First-principles data

1. ordered Sc0.25Ga0.25Al0.5N (space group P3m1), under uniaxial strain of -1.5% in the [0001] direction, other dimensions fixed: HSE06+BSE binding energy of the lowest direct exciton 0.348 eV, energy of the lowest bright exciton 3.988 eV, refractive index at 589 nm with excitons 2.435